Computed values

An O atom (neighbours Ga at 1.82 Å (which has 4 O), Zn at 1.98 Å (5 O), In at 2.26 Å (6 O), Zn at 2.29 Å (4 O); 3.9 Å from the defect) at interstitial H (charge -1; as H on metal; nearest metals Ga at 1.6 Å, Zn at 1.8 Å, Zn at 2.9 Å, Ga at 3.1 Å and Zn at 3.5 Å) in amorphous InGaZnO<sub>4</sub> (a-InGaZnO<sub>4</sub>) was studied in r2SCAN (remark: not checked against measurements; a learned potential made the glass; usually not the lowest form at this charge; includes a lasting rearrangement of the glass; without the cell's charged background, about 0.2 eV higher per unit of positive charge; with the core hole its sign may differ), where its O 1s binding energy shift in the initial-state approximation, relative to the O mean in the pristine film equals 0.29 eV and its initial-state O 1s core-level shift (CLS) from the same atom's binding energy in the pristine structure equals 0.56 eV. Within r2SCAN, an O atom (neighbours In at 2.10 Å (which has 5 O), In at 2.18 Å (5 O), In at 2.18 Å (5 O), In at 2.52 Å (6 O); 2.43 Å from the defect) at an O vacancy holding two H (charge 0; as two H on metals; the missing O was bonded to 3 In; nearest metals In at 1.9 Å, In at 2.2 Å, In at 2.3 Å, Zn at 2.9 Å and Zn at 3.2 Å) in a-InGaZnO (In:Ga:Zn = 4:2:3) (remark: not checked against measurements; a learned potential made the glass; with the core hole its sign may differ) is found to have an O 1s binding energy shift in the initial-state approximation, relative to the O mean in the pristine film of -0.43 eV and an initial-state O 1s core-level shift (CLS) from the same atom's binding energy in the pristine structure of 0.28 eV.